Compound & Case & Theory & Remark & Minimum interatomic separation R$_{min}$ in a collision at 1 eV [angstrom] & Minimum interatomic separation R$_{min}$ in a collision at 3 eV [angstrom] & Minimum interatomic separation R$_{min}$ in a collision at 10 eV [angstrom] & Minimum interatomic separation R$_{min}$ in a collision at 30 eV [angstrom] & Minimum interatomic separation R$_{min}$ in a collision at 100 eV [angstrom] & Minimum interatomic separation R$_{min}$ in a collision at 300 eV [angstrom] \\
\hline
an isolated pair of neutral Sb atoms & lowest electronic state found, head-on collision, by centre-of-mass energy & scalar-relativistic Hartree-Fock & not checked against measurements & 2.213 & 2.062 & 1.828 & 1.568 & 1.263 & 1.008 \\